Calculated properties

| Compound | Symmetry | System | Method | Remark | Result |
|---|---|---|---|---|---|
| gas-phase proton-transfer reaction RuOF4 + HCl → RuOClF3 + HF | - | - | transition-state theory with Eckart tunneling on r2SCAN-D4//ωB97X-D3(BJ) | the same calculation in ωB97M-V missed its lab check on rates; part of the path wasn't followed, so the barrier may be higher | log10 of the rate constant in cm³ molecule⁻¹ s⁻¹ (100 °C, high-pressure limit) -16.5; log10 of the rate constant in cm³ molecule⁻¹ s⁻¹ (200 °C, high-pressure limit) -15.8; log10 of the rate constant in cm³ molecule⁻¹ s⁻¹ (300 °C, high-pressure limit) -15.2; log10 of the rate constant in cm³ molecule⁻¹ s⁻¹ (400 °C, high-pressure limit) -14.8 |
| step from cyclo[CH(O)CHCHCHCH]* and O* (initial state) to cyclo[CCHCH(O)CHCH]* and OH* (final state) on the Mo(321) facet | - | - | optB88-vdW//rev-vdW-DF2 | the same calculation in rev-vdW-DF2 missed its lab check | activation barrier from the separately adsorbed reactants 1.51 eV |
| (Al_Hf, V_O) defect pair at the 180° domain wall parallel to (010) in the polar orthorhombic Pca2₁ phase of Hf0.5Zr0.5O2 | - | with the tetragonal pattern reversed and the polar layers in register, which is locally Pbca, cations ordered in planes that alternate along c, charge +1, defect at (0, 0, 0) and (0.25, -0.25, 0.25) of the non-polar parent's cell, 3-fold O site, one defect per 53 Å² of wall, wall moving with oxygen crossing the cation plane | HSE06 on r2SCAN+rVV10 geometries | not checked against measurements | barrier for the same area of wall without the defect 0.849 eV |
| CaNi2Ge2 | I4/mmm | - | HSE06 hybrid DFT | not checked against measurements; this method has a lower state, which isn't used | Fermi surface area summed over both spins 31.6 Å⁻²; mean Fermi velocity 7.47 ×10⁵ m/s; density of states at the Fermi level 0.446 states/(eV atom) |